hafnium tin sulfide HfSnS₂ (R-3m) | GGA-PBEsol (remark: without LO-TO splitting) | highest zone-center phonon frequency: 349 cm⁻¹
nickel germanide Ni₅Ge (Cmmm) | MACE-MPA-0 (machine-learned potential) (remark: without LO-TO splitting) | highest zone-center phonon frequency: 253 cm⁻¹
W-Pt-Ni compound WPtNi₂ (I-4m2) | GGA-PBEsol (remark: without LO-TO splitting) | highest zone-center phonon frequency: 255 cm⁻¹
palladium copper germanide Pd₆Cu₂Ge (C2/m) | PET-OMat-S (machine-learned potential) (remark: without LO-TO splitting) | highest zone-center phonon frequency: 220 cm⁻¹